formula	space group	system	functional	remark	calculated band-gap energy [eV]
AsK2Li4Sb	Pmm2	+2.25% biaxial strain in the (001) plane, other dimensions held	DD-r²SCANH	-	1.75
Cl3H4NSn	R3	-	r2SCAN meta-GGA	-	2.30
C4H4N6Te5	P2_1/c	-	r²SCAN+D3(BJ)	-	0.65
Lu3O	R-3c	on the lattice of Y3O	vdW-DF2	-	0.00
Ga2In4Se3Te3	P3m1	at 2 GPa	DFT-LDA	doubtful: the gap is so narrow that the bands may be crossed or inverted	0.12
AlCSc2Y	P4/mmm	-	GGA-PBEsol	-	0.00
C2N4O4Se3	C2/c	-	HSE06+D3	-	2.07
AlMo4Ti5	P4/mmm	-	AM05+SOC	-	0.00
As2FeNaO6	R3	-	HSE06 hybrid DFT	not the ground state	2.86
Fe2Nb4NiPtSn4	I-4	-	TASK	-	0.69
PbCd2S3	P3m1	-	DD-PBE0	-	2.29
CuScSeTe	R3m	-4.5% uniaxial strain along [11-20], other dimensions held	GGA-PBEsol	-	0.00